Simulation summary

Formula	System	Theory	Shortest bond from adsorbate S to surface Ru [Å]
SOCl2 on the bare ruthenium (0001) surface	coverage 0.99 per nm², reacted: split into SO (on Ru) and 2 × Cl (on Ru), 2 S-Cl bonds opened	rev-vdW-DF2	2.33